Computed values

Calculations on NiPdAl2 (space group P4/mmm) with r²SCAN yield an E_form of -0.74 eV atom⁻¹.
With r²SCAN, we obtain for tetragonal Sc5Zn2Sb (space group I4/mcm, No. 140) an E_form of -0.54 eV atom⁻¹.